ZrHfSbAs in P-6m2, no. 187, neutral Sb on the Zr site, 32-site supercell by GGA-PBEsol => electronic density of states near the Fermi level (within about 0.4 eV) 0.334 states/eV per atom
Sr2IrNi3Sn4 intermetallic in P-4m2, no. 115, Co dopant on a Ni site (4-fold site), 1 of 12 replaced by r²SCAN => electronic density of states near the Fermi level (within about 0.4 eV) 0.572 states/eV per atom
SnLa4SbSe2 in P2/m, no. 10 by MS1 (remark: doubtful) => electronic density of states near the Fermi level (within about 0.4 eV) 0.328 states/eV per atom
Pd4Zn2GaSn intermetallic in P4/mmm, no. 123, Cd dopant on a Zn site (14-fold site), 1 of 8 replaced by r²SCAN => electronic density of states near the Fermi level (within about 0.4 eV) 0.347 states/eV per atom